Calculated properties

InAl3P2As2 (Pmm2) by r²SCAN → longest As–neighbour distance in the first coordination sphere 2.596 angstrom
ordered In0.5Ga0.5P0.25As0.5Sb0.25 (Pmm2), ε_[001] = +1.6%, uniaxial by GGA-PBEsol → longest As–neighbour distance in the first coordination sphere 2.629 angstrom, mean ε_trans -0.539 %
Nb6AsP5 (C2), ε_[100] = +2%, uniaxial by GGA-PBE → longest As–neighbour distance in the first coordination sphere 2.610 angstrom, mean ε_trans -0.477 %
ordered NbAs0.125P0.875 (C2), ε_[100] = +1.5%, uniaxial by GGA-PBE → longest As–neighbour distance in the first coordination sphere 2.601 angstrom, mean ε_trans -0.324 %